Task: estimate the rVV10 result for a freestanding sheet of VCdI₄ (space group C2/m) (1-layer slab).
Answer: ionization energy 4.9 eV

Task: estimate the SOGGA result for FeRh₄Si₂ (space group R-3m).
Answer: density of states within about 0.2 eV of the Fermi level 0.365 states/eV per atom, spin polarisation near the Fermi level -1.95 % and largest spin moment on one atom 3.046 μB